Formula & Symmetry & System & Functional & Result & measured \\
\hline
hexagonal chromium disilicide & - & at 4.5 GPa & B3LYP & calculated bandgap 1.64 eV & CrSi2 (C40 hexagonal, P6222) at ambient pressure: band gap = 0.35 eV (indirect) \\
PbGeP₂ & #160 & at 1.5 GPa & rev-vdW-DF2 & cell length a 3.793 Å; c-axis lattice parameter 25.28 Å; density ρ 5.405 g/cm^3; nearest-neighbor distance averaged over all atoms 2.412 Å; minimum first-shell coordination distance d_min of Ge 2.293 Å; longest Ge–neighbour distance in the first coordination sphere 2.413 Å & - \\
Tl₂SnPbI₆ & #123 & - & PBE & volume 50.2 Å3/atom & - \\
SnGeSSe & #6 & - & rVV10 & volume 25.7 Å3/atom & - \\